DFT results

formula, symmetry, case, functional, remark, result
"aqueous conversion of [In(C2H4NO2)2(H2O)2]⁺ (octahedral, singlet, ligand bound by 2 amine N and 2 carboxyl O) to [In(C2H4NO2)(C2H5NO2)(OH)(H2O)2]⁺ (octahedral, singlet, ligand bound by 1 amine N and 2 carboxyl O, protonated at amine N)", -, "balanced by liquid water; ligand, in any protonation state: glycinate", LC-ωPBE-D3(BJ)/SMD//B3LYP-D4 with no outer waters, not checked against measurements, standard Gibbs free energy change at 25 °C 25.1 kJ/mol
"fluorinated β-Ga₂O₃(010), θ(F) = 11.6 nm⁻²", -, "ligand transfer F* + Zn(C2H5)2 → C2H5* + ZnF(C2H5), which hands C2H5 to a top Ga atom (originally bonded to 3 F and 2 O), surface area of 1.37 nm² per cell", HSE06-D3(BJ)//r2SCAN+rVV10, "r2SCAN+rVV10 missed its lab check on barriers; no saddle was found; the barrier from the intact adsorbed state is unknown; the product has a lower form; the surface is metastable, as it has a lower form", largest cumulative energy rise from any state to a later one on the reaction and desorption pathway 2.30 eV
a-InGaZnO₄, -, "Ga atom (bonded to 6 O; 3.82 Å from the defect) at interstitial H (charge -1; as a hydroxyl; nearest metals Ga at 2.3 Å, Ga at 2.4 Å, Ga at 2.7 Å, Zn at 2.7 Å and Zn at 2.7 Å)", HSE06 on r2SCAN geometries, "such values missed their lab check; a learned potential made the glass; the structure isn't a minimum in HSE06; it may ionize in a larger cell; metals trap two of the electrons, and in HSE06 such forms are almost never as stable as charge +1; includes a lasting rearrangement of the glass", gallium-71 quadrupolar coupling C_Q -16.3 MHz
bare (100) face of TiN, -, "inhibitor layer of benzenethiol (bound by PhSH → C6H5S* + ½ H2), A = 1.78 nm², θ = 0.6 molecules nm⁻²", r2SCAN+rVV10, -, fraction of surface area covered by the molecules' vdW spheres 0.23; maximum opening diameter 10.6 Å; mean height of the topmost atoms of the molecules above the surface 3.3 Å
gas-phase reaction Ta(NtBu)Et3 → Ta(NtBu)Et2 + Et, -, -, CCSD(T)//PBE0-D3(BJ), -, DH_298 (bond dissociation enthalpy) 309.3 kJ/mol
"freestanding (001)-oriented Hf₀.₅Zr₀.₅O₂ thin film 6 cation layers thick, cut from the ferroelectric orthorhombic Pca2_1 phase", -, "polar axis along [001], Hf and Zr ordered in alternate layers, 1×2 supercell, F⁻ adsorbates (positive face) paired with substitutional F_O (negative face), 1 of each per 53 Å²", one-shot HSE06 on r2SCAN+rVV10 orbitals and geometries, not checked against measurements; the k-mesh can miss a band edge, "E_vac − E_CBM(bulk) at the positive polar face 3.01 eV; electron affinity χ of the negatively poled surface, referenced to the bulk conduction band minimum 3.10 eV"
dissociative ionization of gaseous TiF₂(NH₂) into TiF(NH₂) + F⁺ + 2 e⁻ by electron impact, -, -, B2GP-PLYP-D3(BJ)//ωB97X-D3(BJ), not checked against measurements, minimum energy thermochemically required for the reaction at 0 K 23.85 eV
pre-reactive complex of WOCl₄ and NH₃ in their gas-phase addition to form W(NH₂)(OH)Cl₄, -, multiplicity = 1, PBE0-D3(BJ)//ωB97X-D3(BJ), not checked against measurements, ΔH(298 K) relative to separated reactants -68.0 kJ/mol
the reaction TaH3(Cp)* → TaH2(Cp)* + H* on Si-terminated TaSi2(10-12), -, -, r2SCAN+rVV10//rev-vdW-DF2, this method puts whole depositions too far uphill; the surface itself rearranges, energy of reaction with all species adsorbed separately -0.70 eV
the reaction 1/2 [RhCl(CO)2]2(g) + 3/2 [Al(CH3)2Cl]2(g) + 2 H2(g) → RhAl(s) + 2 Al(CH3)Cl2(g) + 2 CO(g) + 4 CH4(g), -, -, CCSD(T) with measured sublimation enthalpies and rev-vdW-DF2's formation energy of the solid, -, ΔH(298 K) of reaction -2.50 eV
monoclinic HfO₂, P2₁/c, "baddeleyite-type, a < b < c setting, β = 100°, uniaxial strain ⊥ (100), no lateral cell relaxation", PBEsol, past the first instability in r2SCAN, true stress in tension at 10.5% strain 31.6 GPa; true stress in tension at 11.6% strain 33.3 GPa; true stress in tension at 12% strain 33.1 GPa; true stress in tension at 12.4% strain 32.5 GPa; true stress in tension at 12.8% strain 20.1 GPa; true stress in tension at 13.5% strain 21.1 GPa
gas-phase reaction InH2(SiMe3) → InH2 + SiMe3, -, -, a collision-limit estimate on PBE0-D3(BJ), not checked against measurements, log10 of the upper limit to the high-pressure-limit rate constant (s⁻¹) at 200 °C -10.5; log10 of the upper limit to the high-pressure-limit rate constant (s⁻¹) at 300 °C -5.7; log10 of the upper limit to the high-pressure-limit rate constant (s⁻¹) at 400 °C -2.3
cubic AlSb, F-43m, carbon at the aluminum position (C_{Al}), DD-RSH-CAM, this method missed its lab check, highest thermodynamically stable charge state 1 e; minimum stable charge state -1 e
Al_4 on unpassivated Si(100) p(2×2) (buckled-dimer reconstruction), -, unreacted with the surface, rev-vdW-DF2, the same calculation in r2SCAN+rVV10 missed its lab check; the flat form isn't level, energy of the heaped or upright form less the flat-lying form 1.17 eV
polar orthorhombic (Pca21) Hf0.5Zr0.5O2 with Ti on 6.25% of the cation sites, -, "(001) film at +2% biaxial strain, one quasi-random Hf15Zr15Ti2O64 cell, uniform polarization reversal through the tetragonal structure", LDA, "not checked against measurements; the tetragonal structure is no minimum here, so the path may pass by others", "energy of the polarization-reversed state with respect to the starting state, for a fixed dopant arrangement 2.4 meV per formula unit; Ps = ΔP/2 along the c axis 48.9 μC/cm2"
"vacancy-compensated Sm-doped Pca2₁ ZrO₂, Sm on 18.8% of cation sites and vacancies on 4.69% of O sites", -, "cell and ions relaxed to zero stress, single Zr₂₆Sm₆O₆₁ SQS cell", r2SCAN+rVV10, not checked against measurements; the polar phase is strongly distorted, one third of the trace of the optical dielectric tensor 4.85
Zr₂Al₂O₇ (amorphous), -, "reaction Al-O + HF → Al-F + H-O of one molecule with one Al-O bond, at one 1.84 Å bond of the attacked AlO5 unit, selected for low transition-state energy, the leaving O bound to 2 Al and 1 Zr at 99° and 106° from the bond", r2SCAN+rVV10, this method missed its lab check on reaction energies; a learned potential made the glass; other bonds change too; the search is unsure in glasses with a metal; the molecule falls apart with no barrier; the attacked bond doesn't fully break, E(product) − E(empty glass) − E(free molecule) -1.30 eV
Ge(110) with a single hydrogen atom chemisorbed on each first-layer germanium atom, -, "etch step (*Ge)(*GeH)GeF2 + HCl(g) → (*Ge)GeClF2 + *GeH2 (HCl breaking the Ge-Ge chain bond; once the site has reacted with 1 HF), simulation cell of 1.36 nm²", transition-state theory on HSE06-D3(BJ)//r2SCAN+rVV10, r2SCAN+rVV10 missed its lab check on barriers, log10 of the reaction rate per free site in s⁻¹ from the gas phase at 1 Torr and 25 °C -20.3; log10 of the reaction rate per free site in s⁻¹ from the gas phase at 1 Torr and 250 °C -10.4; log10 of the reaction rate per free site in s⁻¹ from the gas phase at 1 Torr and 600 °C -5.0; log₁₀ of the surface reaction rate constant k (s⁻¹) from the adsorbed state at 25 °C -15.0; log₁₀ of the surface reaction rate constant k (s⁻¹) from the adsorbed state at 250 °C -3.4; log₁₀ of the surface reaction rate constant k (s⁻¹) from the adsorbed state at 600 °C 2.9
La_Hf in the Ti₃AlC(001)/a-HfO₂/Ti₃AlC(001) stack, -, "N = 7.2×10¹³ cm⁻², 2.7 Å from the electrode's outermost plane at interface 1, site with 1 Al and 5 O bonds", r2SCAN, one site in one model; the oxide holds a little charge at the Fermi level; only its sign was checked against measurements, electron injection barrier shift (positive = EWF increase) 0.11 eV
MgCl₂(10-14), -, "reaction Mg* + 2 Cl* + C2H6(g) → Mg vacancy + MgCl(C2H5)(g) + HCl(g) at a top Mg atom (originally bonded to 5 Cl), surface area of 1.56 nm² per cell", r2SCAN+rVV10, this method missed its lab check on which materials etch, overall reaction energy per atom removed 5.81 eV
"monolayer MoS2, with one top S in 16 missing", -, "etch step SOCl2(g) → Cl (on 3 Mo) + SOCl (near the surface, with no covalent bond to it) (SOCl2 breaking its S-Cl bond), simulation cell of 1.40 nm²", r2SCAN+rVV10, "its k-points omit Γ, so the gap may be too wide", E_HOMO − E_vac of the slab before reaction -6.07 eV; slab LUMO energy vs. vacuum before the reaction step -4.85 eV
gas-phase ion-pair formation e⁻ + InMe2(CH2Ph) → InMe2⁺ + CH2Ph⁻ + e⁻, -, -, PBE0-D3(BJ)//ωB97X-D3(BJ), not checked against measurements, minimum energy thermochemically required for the reaction at 0 K 7.13 eV
MoSi₂, -, "(2 2 -1) facet, C11b structure, unreconstructed, vicinal to (110), third lowest-energy edge termination in PBEsol at midway chemical potentials, whose least coordinated atom is Mo with 5 neighbours, with 1 fewer Si atom per period than the crystal and its terraces would have", r2SCAN+rVV10 on rescaled PBEsol geometries, "not checked against measurements; run without spin, though a magnetic state lies lower", WF 3.89 eV
isolated neutral Fe–La atom pair, -, "head-on approach along the lowest potential curve found, at the stated c.m. energy", scalar-relativistic ωB97M-V, not checked against measurements, distance of closest approach at 1 eV 1.695 Å; distance of closest approach at 3 eV 1.604 Å; distance of closest approach at 10 eV 1.458 Å; distance of closest approach at 30 eV 1.279 Å; distance of closest approach at 100 eV 1.055 Å; distance of closest approach at 300 eV 0.849 Å
gaseous InFI, -, name: fluoroiodoindium, B2GP-PLYP-D3(BJ)//ωB97X-D3(BJ), "not checked against measurements; probably a little low, as the bonds to iodine come out too short", vertical electron affinity (VEA) 2.66 eV; negative-ion vertical detachment energy 3.47 eV
Si substituting for Ni at the (101) twin boundary in MnP-type NiSi, -, one antisite atom per 1.01 nm², r2SCAN, not checked against measurements; the fracture surfaces are metastable, "Rice-Wang embrittlement energy per antisite atom, negative if embrittling, antisite atom at the most stable site of either fracture surface -0.94 eV; change in the work of separation per unit area, antisite atom at its most stable site on either fracture surface -0.15 J/m²; antisite free-surface segregation energy, preferred site on either fracture surface vs bulk NiSi substitutional site (negative if favourable) -2.80 eV"
hexagonal TaN, P-6m2, "freestanding [0001]-oriented nanowire, 1.07 nm in diameter,, modeled as a periodic Ta₁₂N₁₂ cell of 24 atoms", PBEsol + non-self-consistent spin-orbit coupling on rescaled r2SCAN geometries, functionals differ widely on its moments, density of states at the Fermi level 0.635 states/(eV atom)
zinc-blende SiGe, -, "vacancy–boron complex (v_{Si}–B_{Ge}), an ordered alloy, charge -1, spin 1, about C3v symmetry, nucleus: Si with 4 Ge at 2.40 to 2.41 Å, 6.17 Å from the atom with the most spin, mean of 3 alike", PBEsol on HSE06 geometries, the ground state is unsure, net spin within the atom's Voronoi cell 0.012 electrons
a-Si₃N₄ with 4.3 NH₂/nm² and 4.3 NH/nm², -, "etch step (*N)2SiF2 + HF(g) → (*N)SiF3 + *NH (HF breaking the Si-N back bond, with a neighbouring group of the surface as the proton's relay; once the site has reacted with 1 HF), at the Si atom initially bonded to two F (1.59, 1.60 Å) and two N (1.72, 1.73 Å), 1.73 Å bond cleaved, 1.16 nm² surface cell", HSE06-D3(BJ)//r2SCAN+rVV10, "one patch of a glass that a learned potential made; one site of one small amorphous model; the surface is metastable, as it has a lower form", calculated pre-reaction bandgap of the thin slab with surface states 4.62 eV; E_HOMO − E_vac of the slab before reaction -5.64 eV; slab LUMO energy vs. vacuum before the reaction step -1.02 eV
"S vacancy near the interface between amorphous SiO₂ and monolayer MoS₂, SiO₂ on top", -, at a depth of 1.5 Å in single-layer MoS₂ from interface 1, HISS, one site in one model; shallow levels aren't counted; a nearby site is lower; a lower state of another sort isn't counted; includes a wider rearrangement of the stack; a broken-symmetry spin state, lowest-energy charge state when the Fermi level lies at the monolayer MoS₂ valence-band edge 0.00 e; stable charge state with the Fermi level at the conduction band minimum of monolayer MoS₂ -2 e
orthorhombic YNi₄Si, Cmmm, with lattice parameters ordered a < b, r2SCAN with spin–orbit coupling, not checked against measurements, "ρ₀λ product along a (constant mean free path approximation) 15.0 ×10⁻¹⁶ Ω m²; (ρ₀λ)_b, constant mean free path 9.56 ×10⁻¹⁶ Ω m²; ρ₀λ product along c (constant mean free path approximation) 10.4 ×10⁻¹⁶ Ω m²; orientation-averaged ρ₀λ figure of merit in the constant-mean-free-path approximation 11.2 ×10⁻¹⁶ Ω m²"
"HfCp(NMe2)3 adsorbed on chlorinated rutile TiO2(110), with 2.6 terminal Cl and 2.6 bridging Cl per nm²", -, "coverage 0.87 per nm², intact", r2SCAN+rVV10, "not checked against measurements; the gap nearly closes, so it's sensitive to the cell and method; depends on the slab's thickness", adsorption energy E_ads (negative = exothermic) -1.34 eV